Calculated properties

r2SCAN gives Ti5Ga in Cmmm, No. 65 a density of 5.167 g/cc, an average nearest-neighbor distance ⟨dNN⟩ of 2.842 Å, a length of lattice vector a of 4.029 Å, a b-axis length of 12.30 Å, a unit-cell parameter c of 4.010 Å and a ⟨d⟩ from the Ga site to its 12 NNs of 2.852 Å.